CH3C(CH2)NH2 adsorption on Ni-terminated δ-Ni2Si(100), axes ordered b < a < c
functional: r2SCAN+rVV10//rev-vdW-DF2
remark: the same calculation in rev-vdW-DF2 missed its lab check on binding energies
harmonic Gibbs free energy of adsorption at 10 Pa and 200 °C: -0.72 eV
harmonic Gibbs free energy of adsorption at 10 Pa and 300 °C: -0.43 eV
harmonic Gibbs free energy of adsorption at 10 Pa and 400 °C: -0.15 eV

amorphous Si4O5N2 network, reaction Si-N + NH3 → Si-NH2 + H-N of one molecule with one Si-N bond, at one 1.81 Å bond picked for a low transition state, with the attacked Si bonded to 2 O and 2 N, and the leaving N to 3 Si at angles of 86° and 150° to the bond, with the molecule beside it, before it reacts
functional: r2SCAN+rVV10
remark: a learned potential made the glass; other bonds change too
Si–N distance for the scissile bond (attacked to departing atom): 1.80 Å
d(Si–N) between the attacked atom and the N from the molecule: 5.07 Å
r(N_mol···H_transferred): 1.02 Å
N(leaving)–H(transferred) distance: 5.46 Å

gas-phase reaction AsCl2(OiPr) → AsCl2 + OiPr
functional: a collision-limit estimate on ωB97M-V//PBE0-D3(BJ)
remark: not checked against measurements
upper bound on log10(k∞/s⁻¹) at 200 °C: -14.8
upper bound on log10(k∞/s⁻¹) at 300 °C: -8.8
upper bound on log10(k∞/s⁻¹) at 400 °C: -4.5

an isolated pair of neutral Sr and Ba atoms, lowest electronic state found, classical scattering by the repulsive part of the potential, by centre-of-mass energy
functional: scalar-relativistic r2SCAN
remark: not checked against measurements
transport cross section at 100 eV: 6.07 Å²
transport cross section at 300 eV: 3.64 Å²
transport cross section at 1000 eV: 1.91 Å²
transport cross section at 3000 eV: 1.01 Å²

Pd adatom on the Pd-terminated (11-20) surface of Fe2P-type Pd2Si, most stable bulk-truncated termination
functional: RPBE
remark: the same calculation in r2SCAN missed its lab check on pure metals' adatoms; a lower path may exist; this ideal face wouldn't be stable in equilibrium; the crystal distorts easily, so it may depend on the cell
migration barrier perpendicular to [001]: 1.06 eV

cubic Y3Ni6Al2 (Im-3m, no. 229), relaxed using the r2SCAN functional
functional: HSE06 + Boltzmann transport with a constant mean free path
remark: the same calculation in r2SCAN missed its lab check; the mean Hall coefficient's sign depends on the scattering that is assumed
low-field ordinary Hall constant at 295 K (positive if hole-like): 5.46 ×10⁻¹⁰ m³/C

an O vacancy near the interface of amorphous SiO2 on amorphous InGaZnO4 (model 2), 1.2 Å into the amorphous InGaZnO4 from interface 1, total charge 0, reaction: the O vacancy + H2 → 2 H on its cations
functional: HISS
remark: one path at one site in one model; an end point may not be fully relaxed; the products have a lower arrangement; not checked against measurements
activation energy for the reverse reaction, Ea,r: 1.22 eV
reaction energy: -0.01 eV

MoO2Cl2* + Si* → MoO2Cl* + SiCl* on Mo(111)
functional: r2SCAN+rVV10//rev-vdW-DF2
remark: this method puts whole depositions too far uphill
reaction energy with each species adsorbed separately: 0.76 eV

a stack of MoSe2, MoSe2 and WSe2 (bottom to top) in AbA BaB AbA stacking, sites lettered from the bottom, anions in capitals, strained to a common lattice
functional: rev-vdW-DF2
remark: not checked against measurements
a: 3.296 Å
interlayer binding energy per interface: 23.01 meV/Å^2
potential step (top vacuum minus bottom vacuum): 40.0 mV
out-of-plane 2D polarization (positive upward): 0.354 pC/m

Si(100)-(2×1), with one F on each dimer atom, etch step F2(g) → F (on a further Si and a further Si) + F (on a further Si), with the surface's Si-Si parted (the first reaction of F2 near the Si-Si back bond of (*Si)SiF3; once the site has reacted with 2 F2; Ge in place of one of the site's Si neighbours), 1.18 nm² cell
functional: r2SCAN+rVV10
remark: the saddle may be that of another motion
ΔE_ZPE for the barrier measured from the adsorbed state: 0.00 eV
change in zero-point energy from the separated reactants to the transition state: 0.02 eV

amorphous In-Ga-Zn oxide (In:Ga:Zn = 1:4:1), Ga atom (neighbours O at 1.84, 1.93, 1.96 and 2.08 Å; H at 1.60 Å; nearest metal Ga at 2.86 Å; 1.6 Å from the defect) at interstitial H (charge -1; as H on metal; nearest metals Ga at 1.6 Å, Ga at 1.7 Å, Ga at 2.9 Å, Ga at 3.1 Å and Ga at 3.2 Å)
functional: HSE06 on r2SCAN geometries
remark: such values missed their lab check; a learned potential made the glass; usually not the lowest form at this charge
⁷¹Ga quadrupolar coupling constant C_Q: -16.5 MHz
asymmetry parameter η of the electric field gradient tensor: 0.17

bond scission in CH3I* yielding CH3* + I* on hexagonal MoSi2(10-11) terminated by Si atoms
functional: RPBE//rev-vdW-DF2
remark: not checked against measurements; the surface itself rearranges
reaction energy with each species adsorbed separately: -1.49 eV